Calculated properties

Crystal, Space group, Case, Method, Remark, Energy of formation [eV]
Ga3 In1 Sb4, P-43m, "neutral missing Sb atom (VSb), relative to the pure elements, supercell of 32 atoms", PBE+D3(BJ), doubtful: it includes the strain energy of another functional's geometry, 2.42